Task: estimate the DFT (PBEsol) result for diffusion of the pair of substitutional As and a vacancy on Si sites along the Σ3 (111)[1-10] symmetric tilt grain boundary in diamond-cubic Si (charge 0) (remark: not checked against measurements).
Answer: E(segregated defect) − E(same defect in bulk Si) -0.14 eV